Simulation summary

With DFT-r2SCAN, we obtain for a (1 0 3) slab of LaPtGe2 (Immm) an E_vac − E_F of 3.58 eV.
With r2SCAN+rVV10, we obtain for R-3m Sb(0001) on Pm-3m CsAu(110) (remark: this method failed a lab check: work of separation) an ideal work of separation (W_sep) of 0.438 J/m2.
With r2SCAN+rVV10 with HSE06 band edges, we obtain for F-43m CuI(110) on P63/mmc MoSe2(0001) a valence band lineup (CuI measured from MoSe2) of -0.159 eV and a conduction band lineup (CuI measured from MoSe2) of 0.995 eV.
With r2SCAN+rVV10 with HSE06 band edges, we obtain for C (0001) [P6_3/mmc]/Ca2GeO4 (100) [Pnma] (remark: this method failed a lab check: a barrier's change between two metals on one substrate) a Schottky barrier Φ_n of 4.01 eV and a Schottky barrier Φ_p of 1.45 eV.
Calculations on a MgBr2 (0001) [P-3m1]/CuGaS2 (110) [I-42d] junction with r2SCAN+rVV10 yield an ideal work of separation (W_sep) of 0.181 J/m2, a shortest distance across the interface of 3.49 Å and an interface dipole (ID) of -0.0657 eV.
With r2SCAN+rVV10 with HSE06 band edges, we obtain for RbSmO2 (0001) [R-3m] deposited on NbBO4 (100) [I4_1/amd] (remark: 4f levels left out) a valence band lineup (RbSmO2 measured from NbBO4) of 3.16 eV and a conduction band lineup (RbSmO2 measured from NbBO4) of 3.74 eV.
With r2SCAN+rVV10 with HSE06 band edges, we obtain for the 2D heterostructure ZrSSe/MoSe2 (remark: this method failed a lab check: barrier for holes) a valence band lineup (MoSe2 measured from ZrSSe) of 0.657 eV.
Calculations on a SiGe (110) [F-43m]/CuInSe2 (110) [I-42d] junction with r2SCAN+rVV10 yield an ideal work of separation (W_sep) of 1.66 J/m2, a shortest distance across the interface of 2.35 Å and an interface dipole (ID) of 0.220 eV.
With r2SCAN+rVV10, we obtain for a BP (110) [F-43m]/BaS (100) [Fm-3m] junction, lattice match 2 an ideal work of separation (W_sep) of 0.490 J/m2, a shortest distance across the interface of 3.30 Å and an interface dipole (ID) of 1.03 eV.
With r2SCAN+rVV10, we obtain for TiAl(101) on BaF2(111) (fluorite structure) an interlayer distance at the interface of 1.99 Å.
Calculations on a ZnO (10-10) [P6_3mc]/ZrO2 (001) [P4_2/nmc] junction with r2SCAN+rVV10 yield an ideal work of separation (W_sep) of 1.34 J/m2, a shortest distance across the interface of 1.95 Å and an interface dipole (ID) of -0.664 eV.
Calculations on In0.25Ga0.75Sb/Al0.5Ga0.5Sb (substrate: GaSb(001)) with HSE06 with spin–orbit coupling yield a conduction band lineup (Al0.5Ga0.5Sb measured from In0.25Ga0.75Sb) of 0.487 eV, a valence band lineup (In0.25Ga0.75Sb measured from Al0.5Ga0.5Sb) of 0.297 eV, a calculated band gap E_g of In0.25Ga0.75Sb of 0.400 eV and a calculated band gap E_g of Al0.5Ga0.5Sb of 1.18 eV.
With r2SCAN+rVV10 with HSE06 band edges, we obtain for Fd-3m Ge(100) on R-3m LiCoO2(10-14) a valence band lineup (Ge measured from LiCoO2) of 2.33 eV and a conduction band lineup (Ge measured from LiCoO2) of -1.25 eV.
Calculations on TlPbBi (Cmc2_1) with DFT-r2SCAN yield a net magnetic moment μ of 0.00 μB/atom.
Calculations on P4/nmm BiOBr(001) on Fd-3m Si(100), fit 2 with r2SCAN+rVV10 with HSE06 band edges yield a valence band lineup (BiOBr measured from Si) of -2.72 eV and a conduction band lineup (BiOBr measured from Si) of -1.04 eV.
With r2SCAN+rVV10 with HSE06 band edges, we obtain for ZnIn2Se4 (100) [I-4] deposited on CuScO2 (11-20) [P6_3/mmc] a valence band lineup (ZnIn2Se4 measured from CuScO2) of -0.603 eV and a conduction band lineup (ZnIn2Se4 measured from CuScO2) of -2.44 eV.
Calculations on I-4 Cu2ZnGeTe4(001) on F-43m BN(100) with r2SCAN+rVV10 with HSE06 band edges yield a valence band lineup (Cu2ZnGeTe4 measured from BN) of 1.30 eV and a conduction band lineup (Cu2ZnGeTe4 measured from BN) of -4.11 eV.
Calculations on R-3 BiI3(0001) on C2/m In2Ge2O7(010) with r2SCAN+rVV10 with HSE06 band edges yield a valence band lineup (BiI3 measured from In2Ge2O7) of 0.895 eV and a conduction band lineup (BiI3 measured from In2Ge2O7) of -0.980 eV.
Calculations on InAs (100) contacted by HfSi with r2SCAN with HSE06 band edges (remark: this method failed a lab check: a barrier's change between two contacts on one III–V crystal; this method failed a lab check: a barrier's change between two nitrides or other such compounds on Si or Ge) yield a Schottky barrier Φ_n of -0.398 eV and a Schottky barrier Φ_p of 0.647 eV.
Calculations on Ta5Ga2Si (I4/mcm) with DFT-r2SCAN yield an E_form of -0.43 eV atom⁻¹.
With r2SCAN+rVV10 with HSE06 band edges, we obtain for monolayer BiOBr on Mg(0001) (remark: this method failed a lab check: a barrier's change between two contacts, against spectra) a Schottky barrier Φ_n of -0.518 eV and a Schottky barrier Φ_p of 3.63 eV.
Calculations on a GeTe (100) [Fm-3m]/CaSe (100) [Fm-3m] junction with r2SCAN+rVV10 yield an ideal work of separation (W_sep) of 0.669 J/m2, a shortest distance across the interface of 3.04 Å and an interface dipole (ID) of 0.722 eV.
With r2SCAN+rVV10 with HSE06 band edges, we obtain for BaAg5 (10-10) [P6/mmm]/BaTiO3 (210) [P4mm] (remark: this method failed a lab check: a barrier's change between two metals on one substrate) a Schottky barrier Φ_n of 0.0503 eV and a Schottky barrier Φ_p of 3.23 eV.
Calculations on a C (111) [Fd-3m]/BAs (111)B [F-43m] junction with r2SCAN+rVV10 yield a shortest distance across the interface of 1.61 Å.
Calculations on Sc4PdPt2 (I4/mmm) with DFT-r2SCAN yield a shear modulus of elasticity of 46 GPa and a Young's modulus E of 121 GPa.
With r2SCAN+rVV10, we obtain for a LaGaO3 (100) [Pnma]/CuGaSe2 (110) [I-42d] junction an ideal work of separation (W_sep) of 1.25 J/m2, a shortest distance across the interface of 1.89 Å and an interface dipole (ID) of -1.40 eV.
With r2SCAN+rVV10, we obtain for a PtTe (0001) [R-3m]/Ge (111) [Fd-3m] junction a shortest distance across the interface of 2.69 Å and an interface dipole (ID) of 0.521 eV.
With HSE06 with spin–orbit coupling, we obtain for In0.3125Al0.6875N/In0.1875Al0.8125N on GaN(0001) a conduction band lineup (In0.1875Al0.8125N measured from In0.3125Al0.6875N) of 0.554 eV, a calculated band gap E_g of In0.3125Al0.6875N of 2.91 eV and a calculated band gap E_g of In0.1875Al0.8125N of 3.67 eV.
With r2SCAN+rVV10, we obtain for a Ta2C (0001) [P-3m1]/Ho (0001) [P6_3/mmc] junction an ideal work of separation (W_sep) of 3.52 J/m2, a shortest distance across the interface of 3.00 Å and a Φ(Ta2C) − Φ(Ho) of 1.68 eV.
With r2SCAN+rVV10 with HSE06 band edges, we obtain for As2Te3 (100) [C2/m] deposited on Ba2TiO4 (10-1) [P2_1/c] a valence band lineup (As2Te3 measured from Ba2TiO4) of 1.59 eV and a conduction band lineup (As2Te3 measured from Ba2TiO4) of -3.51 eV.
Calculations on Pa-3 CuS2(100) on Fm-3m Au(100) with r2SCAN+rVV10 yield an ideal work of separation (W_sep) of 1.20 J/m2, a shortest distance across the interface of 2.41 Å and a Φ(CuS2) − Φ(Au) of 0.193 eV.
With r2SCAN with HSE06 band edges, we obtain for TaN on BeTe(110) (remark: this method failed a lab check: a barrier's change between two contacts on one III–V crystal; this method failed a lab check: a barrier's change between two nitrides or other such compounds on Si or Ge) a Schottky barrier Φ_n of 1.99 eV and a Schottky barrier Φ_p of 0.417 eV.